{"formula": "unsupported (111) nanosheet comprising 8 cationic layers of orthorhombic Pca21-HfO2", "case": "polar axis along c, 4 O per surface replaced by 2 F each, per 45 Å² cell", "xc": "r²SCAN+rVV10", "remark": "not checked against measurements", "mean bond length in cation layer 7 (counted from the polarization's positive face) [Å]": 2.129, "mean bond length in cation layer 8 (counted from the polarization's positive face) [Å]": 2.084}
{"formula": "a free-standing (011) film of 8 cation layers cut from polar orthorhombic (Pca21) Hf0.5Zr0.5O2", "case": "polar axis c, Hf and Zr in alternate planes, with 3 HF taken up on each face per 37 Å² cell", "xc": "r²SCAN+rVV10", "remark": "not checked against measurements", "mean bond length in cation layer 7 (counted from the polarization's positive face) [Å]": 2.129, "mean bond length in cation layer 8 (counted from the polarization's positive face) [Å]": 2.092}
{"formula": "freestanding ZrO2 membrane with (100) faces and 8 cation layers, derived from the tetragonal P42/nmc polymorph", "case": "clean (1×2) slab, indexed to a 3.6 Å × 3.6 Å × 5.2 Å cell", "xc": "r²SCAN+rVV10", "remark": "not checked against measurements; it may have no barrier to the lower form; only metastable", "mean bond length in cation layer 7 (counted from the face with the higher vacuum level) [Å]": 2.149, "mean bond length in cation layer 8 (counted from the face with the higher vacuum level) [Å]": 2.124}
{"formula": "freestanding (110)-oriented film of rocksalt MgO (Fm-3m, 10 cation layers thick)", "case": "(2×2) cell, NH-for-O substitution at a coverage of 2 per 50 Å² on each side", "xc": "r²SCAN+rVV10", "remark": "not checked against measurements; sensitive to the arrangement of H", "mean bond length in cation layer 7 (counted from the face with the higher vacuum level) [Å]": 2.093, "mean bond length in cation layer 8 (counted from the face with the higher vacuum level) [Å]": 2.093, "mean bond length in cation layer 9 (counted from the face with the higher vacuum level) [Å]": 2.097, "mean bond length in cation layer 10 (counted from the face with the higher vacuum level) [Å]": 2.044}